Computed values

Compound & Symmetry & Theory & Formation energy [eV per atom] \\
\hline
ordered AuIn0.5Al1.5 & R-3m, #166 & DFT (r2SCAN) & -0.42 \\
Sc2TaS6 & P-31m & r2SCAN+D4 & -1.55 \\